Simulation summary

Formula & Space group & System & Theory & Result \\
\hline
YCuGa$_6$ & P4/mmm & - & r²SCAN & bulk modulus 86 GPa \\
K$_2$Ti$_2$O$_5$ & C2/m & - & r²SCAN & ρ$_{calc}$ 3.01 g/cc; decomposition energy (negative if stable) 0 meV/atom; energy of cohesion 5.72 eV/atom \\
Sc$_3$Se$_4$ & I4/mmm & - & r²SCAN & net magnetic moment μ 0.00 μB per atom \\
Cs$_2$MgSnTe$_4$ & I$\bar{4}$2m & temperature: 300 & Boltzmann equation in PET-MAD, on a structure that the potential relaxed and DFT didn't & proportion of lattice thermal conductivity due to interband phonon tunnelling at 300 K (Boltzmann transport, machine-learned interatomic potential) 7.54 %; MLIP-BTE ratio of four-phonon to total scattering for heat-conducting modes at T = 300 K 13.1 %; phonon mean free path at which the normalized cumulative κ$_L$ reaches 0.5 (BTE with an MLFF, T = 300 K) 9.9 nm; BTE-calculated a-axis lattice thermal conductivity κ$_L$ at T = 300 K using a machine learning potential (MLP) 0.56 W/m·K; κ$_{lat}$ along the b axis at 300 K from the phonon Boltzmann equation with a machine-learned potential 0.56 W/m·K; lattice thermal conductivity along the c axis at 300 K (BTE, MLIP) 1.34 W/m·K \\
Lu$_3$BiMo$_2$O$_{12}$ & P2/c & temperature: 300 & Boltzmann equation in r2SCAN+U & mean phonon thermal conductivity κ$_{ph}$ at 300 K calculated using r2SCAN with a Hubbard U correction 3.07 W/m·K; smallest principal value of the lattice thermal conductivity tensor at 300 K from the Boltzmann transport equation with r²SCAN+U 2.82 W/m·K; ratio of κ$_{ph}$ along the most conductive direction to that along the least conductive (300 K, Boltzmann equation, r²SCAN+U) 1.17; r2SCAN+U average phonon linewidth-to-frequency ratio at 300 K 3.1 %; coherence fraction κ$_C$/κ$_L$ at 300 K (r2SCAN+U, BTE) 18.38 % \\
CuAu-I Ga$_{0.5}$Al$_{0.5}$As & - & - & r2SCAN+rVV10 & minimum optical phonon frequency at q = 0 92 cm⁻¹; top of the phonon spectrum at Γ with the LO–TO correction applied 397 cm⁻¹; maximum principal static relative permittivity 11.7 \\
CuHgSeI & Pmma & - & HSE06+D3 & computed minimum direct band gap 1.91 eV; computed band gap including spin-orbit coupling 1.80 eV; ρ$_{calc}$ 7.25 g/cc; decomposition energy (negative if stable) 14 meV/atom \\
Pd$_2$Pt(013) slab & Immm & - & r2SCAN+rVV10 & surface energy 1.97 J/m^2 \\
NaZnSb & Pbca & - & r²SCAN & ρ$_{calc}$ 5.06 g/cc; decomposition energy (negative if stable) 11 meV/atom; energy of cohesion 2.11 eV/atom \\
ordered Mg$_{2.75}$Hg$_{0.25}$As$_2$ & C2 & - & r2SCANh & average volume per atom 23.7 Å³/atom \\
Sc$_6$As$_5$Se & C2/m & - & linear response in r2SCAN & electron-phonon coupling strength 0.14 \\
Hf$_3$O(11$\bar{2}$0) slab & R$\bar{3}$c & - & r²SCAN & surface energy 2.10 J/m^2 \\
HgPoS2 & R-3m & - & optB86b-vdW & ΔH$_f$ -0.03 eV/atom \\
MgNiO$_3$ & R$\bar{3}$ & - & r2SCAN+U & net magnetic moment μ 0.00 μB per atom \\
β-Rh$_2$O$_3$ & - & - & Boltzmann equation in r2SCAN & proportion of κ$_L$ due to wave-like phonon tunnelling at 300 K (Boltzmann equation, r2SCAN) 1.34 %; anisotropy factor κ$_{lat}$(max)/κ$_{lat}$(min) at T = 300 K from the BTE with the r2SCAN meta-GGA 1.57; worst-direction phonon thermal conductivity k$_{ph}$ at 300 K (Boltzmann transport, r2SCAN) 31.75 W/m·K; mean phonon Γ/ω at 300 K (r2SCAN BTE) 0.40 %; BTE-calculated mean phonon thermal conductivity κ$_{ph}$ at 300 K using the r²SCAN functional 41.17 W/m·K; mean phonon thermal conductivity κ$_{ph}$ at 300 K and 20 nm grain size calculated with the r2SCAN functional 7.4 W/m·K \\
ordered Ge$_{0.25}$Si$_{0.75}$ & R$\bar{3}$m & - & r²SCAN & elastic shear modulus 66 GPa; elastic modulus 159 GPa \\
ReB2S4 & P-1 & temperature: 300 & r2SCAN+rVV10 & isotopically pure average lattice thermal conductivity at 300 K (r2SCAN, BTE) 62.04 W/m·K; fractional four-phonon contribution to the inverse lifetime of heat-carrying phonons at 300 K from Boltzmann transport theory at the r2SCAN level 2.0 %; phonon mean free path at 50% cumulative lattice thermal conductivity at 300 K (BTE, r2SCAN) 153.4 nm \\
ordered Cd$_{0.5}$Zn$_{0.5}$Sb$_2$ & F222 & temperature: 600, bands: hse06, carriers: electrons, doping: 19 & AMSET without the carriers' screening of phonons (r2SCAN's bands fitted to HSE06's, with spin-orbit coupling) & relative contribution of polar optical phonons to electron scattering in the pure crystal at 600 K 86 %; polar optical phonon scattering rate of electrons in the pure crystal at 600 K 28.5 per ps; Seebeck coefficient calculated with AMSET at 600 K and an electron concentration of 10¹⁹ cm⁻³ -195 μV K⁻¹ \\
DyScSb$_2$ & R$\bar{3}$m & - & r²SCAN & average volume per atom 27.5 Å³/atom \\
LiAlB$_4$ & P6/mmm & - & r²SCAN & elastic shear modulus 113 GPa; elastic modulus 265 GPa \\
LaBiO$_2$Te & Cmcm & - & HSE06 & computed minimum direct band gap 1.91 eV \\
CaPrCo$_4$P$_4$(103) slab & P4/mmm & - & r²SCAN & WF 3.73 eV \\
α-Li$_3$CrF$_6$ & - & - & HSE06 & average volume per atom 10.1 Å³/atom \\
Rh2Ge & Fm-3m & - & anisotropic Eliashberg theory in r2SCAN & anisotropic Eliashberg T$_c$ (r2SCAN) 0.1 K \\
4H-GaN & - & - & HSE06 & phonon thermal conductivity in the direction of highest conductivity at 300 K from HSE06 Boltzmann transport calculations 186.25 W/m·K \\
Ba$_2$Sr$_3$P$_3$H & P6$_3$cm & - & r²SCAN & net magnetic moment μ 0.00 μB per atom \\
NiPtS$_2$Br$_2$ & P$\bar{3}$m1 & - & HSE06 & computed minimum direct band gap 2.52 eV \\
BiCoTe(210) slab & P2$_1$3 & without spin polarization & r2SCAN+rVV10 & surface energy 0.88 J/m^2 \\
YSc$_7$O$_7$ & F$\bar{4}$3m & spin-orbit: if heavy & isotropic Eliashberg theory in r2SCAN & isotropic Eliashberg T$_c$ 13.7 K \\
AgHg$_2$AlSe$_4$ & I$\bar{4}$2m & - & MPB, on r2SCAN with the gap of HSE06 & minimum pitch between two waveguides at 1550 nm 1303 nm \\
TiSi$_2$O$_6$ & C2 & - & r2SCAN, of the electrons alone, at long wavelengths & optical anisotropy Δn 0.103; refractive index (RI) 1.664 \\
SbCl$_3$ & R$\bar{3}$c & - & r²SCAN & computed electronic band gap 1.39 eV \\